According to DFT-PBEsol, MnFeSi$_{2}$ [Fm$\bar{3}$m] has a DOS within ~0.2 eV of E$_{F}$ of 0.766 states/eV per atom, an average Fermi velocity of 3.290 10⁵ m/s, a Hill-averaged shear modulus G$_{H}$ of 123.5 GPa, a VRH Young's modulus of 319.1 GPa, an elastic stiffness coefficient c$_{11}$ of 419.2 GPa and an elastic stiffness coefficient c$_{12}$ of 173.7 GPa.
At the MACE-MPA-0 (machine-learned potential) level, AlSn2NbO6 [Amm2] (remark: doubtful: it relaxed to a cell whose proportions differ from the given one's by over 8%; without LO-TO splitting) shows a top zone-centre optical mode of 646 1/cm.